Formula; Case; Method; Remark; Mean position of the second-lowest minority-spin-channel Ti-d state in the conduction band with respect to the valence-band top [eV]; Energy of the bottom of the second-lowest minority-spin titanium d level in the conduction band above the valence-band maximum [eV]; Upper edge of the second-lowest spin-minority Ti d level lying in the CB, above E_VBM [eV]; Fractional occupancy of the second-lowest Ti d-derived level in the conduction band, minority spin [%]; Titanium fraction of the second-lowest minority-spin Ti d-derived level in the conduction band [%]
Ti-substituted InP (F-43m, 3.12% Ti occupancy on the In site, 6.1×10²⁰ cm⁻³); periodic array of neutral dopants, at the undoped r2SCAN+rVV10 lattice, site symmetry -42m, no spin-orbit coupling; TASK on r2SCAN geometries; "not checked against measurements; another form is close in energy, and other methods may prefer it"; 2.79; 2.53; 3.08; 0.0; 44